KCdSb [P4/nmm, No. 129], -3% biaxial strain in (001), no Poisson relaxation / r²SCAN / ΔE vs. the undeformed cell: 14.16 meV/atom / mean in-plane normal stress in the tension-positive convention: -2.371 GPa
Cd3SeTe2 [I-4m2, No. 119], uniaxial strain ∥ [100]: -2.4% / PET-OMAD-S (machine-learned potential) / ΔE vs. the undeformed cell: 2.440 meV/atom / axial stress under uniaxial loading (tensile positive): -1.010 GPa
In3AlN4 [C2/m, No. 12], uniaxial strain ∥ [010]: -1% / GGA-PBE / ΔE vs. the undeformed cell: 1.105 meV/atom / axial stress under uniaxial loading (tensile positive): -2.844 GPa
Zr4Al2SbP [Pm, No. 6], biaxially strained by +1.5% in the (001) plane / MACE-MPA-0 (machine-learned potential) / ΔE vs. the undeformed cell: 4.875 meV/atom / mean in-plane normal stress in the tension-positive convention: 2.634 GPa
NiAl5 [C2/m, No. 12], biaxially strained by +3% in the (001) plane / EAM (force field) / ΔE vs. the undeformed cell: 12.25 meV/atom / mean in-plane normal stress in the tension-positive convention: 4.263 GPa
Ge2STe [Pm], +4.5% shear strain between [001] and [010] / CHGNet 0.3.0 (machine-learned potential) / ΔE vs. the undeformed cell: -1.491 meV/atom / σ_shear: 0.073 GPa
wurtzite GaAs [P63mc, No. 186], +3% biaxial strain in (0001), no Poisson relaxation / MS2 / ΔE vs. the undeformed cell: 22.36 meV/atom / mean in-plane normal stress in the tension-positive convention: 4.839 GPa
EuOs4Sb12 [Im-3], +1% uniaxial strain along [111] / CHGNet 0.3.0 (machine-learned potential) / ΔE vs. the undeformed cell: 0.007 meV/atom / axial stress under uniaxial loading (tensile positive): 0.030 GPa
MoSeTe [R3m], +2.4% biaxial strain in the (0001) plane, other dimensions held / PBE+D3(BJ) / ΔE vs. the undeformed cell: 13.80 meV/atom / mean in-plane normal stress in the tension-positive convention: 4.254 GPa
HfTiNb2N4 [P2/m, No. 10], uniaxial strain ∥ [001]: -0.5% / PET-OMat-S (machine-learned potential) / ΔE vs. the undeformed cell: 0.201 meV/atom / axial stress under uniaxial loading (tensile positive): -1.163 GPa
CsSnI2Br perovskite [P4/mmm, No. 123], uniaxial strain ∥ [100]: -0.75% / PET-MAD-S 1.6 (machine-learned potential) / ΔE vs. the undeformed cell: 0.296 meV/atom / axial stress under uniaxial loading (tensile positive): -0.290 GPa
Ti2N2FBr, nanosheet, +0.5% in-plane biaxial strain / PET-OMat-S (machine-learned potential) / ΔE vs. the undeformed cell: 0.695 meV/atom / average in-plane stress (tensile positive): 1.020 N/m
MgZnO2 [P-4m2, No. 115], +3.6% shear, axes [110] and [001] / rigid-ion Morse (force field) / ΔE vs. the undeformed cell: 3.013 meV/atom / σ_shear: 2.269 GPa
Li2PdO2 [Immm, No. 71], biaxially strained by +2% in the (100) plane / RPBE / ΔE vs. the undeformed cell: 4.011 meV/atom / mean in-plane normal stress in the tension-positive convention: 2.788 GPa
Sb2Se3 [Pnma, No. 62], uniaxial strain ∥ [010]: +3% / MACE-MPA-0+D3(BJ) (machine-learned potential) / ΔE vs. the undeformed cell: 2.921 meV/atom / axial stress under uniaxial loading (tensile positive): 1.135 GPa
ScSbSeTe2, nanosheet, +1% in-plane biaxial strain / LDA / ΔE vs. the undeformed cell: 1.648 meV/atom / average in-plane stress (tensile positive): 0.909 N/m
BaSrTi2O6 [Amm2], +1% biaxial strain in the (010) plane, other dimensions held / rigid-ion Morse (force field) (remark: doubtful) / ΔE vs. the undeformed cell: 3.049 meV/atom / mean in-plane normal stress in the tension-positive convention: 3.826 GPa
Ba2ZrTiO6 [Amm2], -1% biaxial strain in the (100) plane / GGA-PBE / ΔE vs. the undeformed cell: 1.933 meV/atom / mean in-plane normal stress in the tension-positive convention: -2.226 GPa
Mg2CdZn3O6 [P3m1, No. 156], biaxially strained by +2% in the (11-20) plane / GGA-PBE / ΔE vs. the undeformed cell: 6.807 meV/atom / mean in-plane normal stress in the tension-positive convention: 5.275 GPa
SiGe [Pm], +2% biaxial strain in the (001) plane / Tersoff (force field) / ΔE vs. the undeformed cell: 10.20 meV/atom / mean in-plane normal stress in the tension-positive convention: 3.738 GPa
Co6HfZr2Si6 [C2/m], -0.8% biaxial strain in the (001) plane / CHGNet 0.3.0 (machine-learned potential) / ΔE vs. the undeformed cell: 0.987 meV/atom / mean in-plane normal stress in the tension-positive convention: -1.515 GPa
Mg3SnSi2N6 [P31m, No. 157], biaxially strained by -1% in the (11-20) plane / PET-OMAD-S (machine-learned potential) / ΔE vs. the undeformed cell: 2.030 meV/atom / mean in-plane normal stress in the tension-positive convention: -2.767 GPa
TaSiC2 [P3m1], +2% biaxial strain in the (0001) plane / PET-OMat-S (machine-learned potential) / ΔE vs. the undeformed cell: 11.48 meV/atom / mean in-plane normal stress in the tension-positive convention: 6.953 GPa
SnSi11 [P-4m2, No. 115], biaxially strained by +2% in the (001) plane / GGA-PBEsol / ΔE vs. the undeformed cell: 7.793 meV/atom / mean in-plane normal stress in the tension-positive convention: 2.893 GPa
TaNbAsP [Imm2], -0.75% biaxial strain in the (001) plane / MACE-MPA-0 (machine-learned potential) / ΔE vs. the undeformed cell: 2.234 meV/atom / mean in-plane normal stress in the tension-positive convention: -2.931 GPa
HfWSbP [Imm2, No. 44], biaxially strained by -2.4% in the (001) plane / PET-MAD-S 1.6 (machine-learned potential) / ΔE vs. the undeformed cell: 18.86 meV/atom / mean in-plane normal stress in the tension-positive convention: -6.564 GPa
Ti4CrC5 [R-3m], -1.5% biaxial strain in the (0001) plane / MACE-MPA-0 (machine-learned potential) / ΔE vs. the undeformed cell: 7.926 meV/atom / mean in-plane normal stress in the tension-positive convention: -8.922 GPa
BaCu2S2 [I4/mmm, No. 139], uniaxial strain ∥ [100]: +1% / PET-MAD-S 1.6 (machine-learned potential) / ΔE vs. the undeformed cell: 0.782 meV/atom / axial stress under uniaxial loading (tensile positive): 1.282 GPa
La2Co3 [Cmce, No. 64], biaxially strained by -2% in the (001) plane / PET-OMat-S (machine-learned potential) / ΔE vs. the undeformed cell: 3.086 meV/atom / mean in-plane normal stress in the tension-positive convention: -1.400 GPa
Zn2PBr [R3m, No. 160], biaxially strained by +1% in the (0001) plane / PET-MAD-S 1.6+D3(BJ) (machine-learned potential) / ΔE vs. the undeformed cell: 1.870 meV/atom / mean in-plane normal stress in the tension-positive convention: 1.315 GPa
NaBiS2 [R-3m, No. 166], biaxially strained by -0.8% in the (0001) plane / LDA / ΔE vs. the undeformed cell: 0.931 meV/atom / mean in-plane normal stress in the tension-positive convention: -0.823 GPa
Pt2STe, sheet, +1% uniaxial strain along a shortest lattice vector, other dimensions held / PET-OMat-S (machine-learned potential) / ΔE vs. the undeformed cell: 0.806 meV/atom / uniaxial stress (tension positive): 0.802 N/m